According to HSEsol, Co₂InGe₂ [P3̄m1] (remark: without LO-TO splitting) has a highest zone-center phonon frequency of 340 cm⁻¹.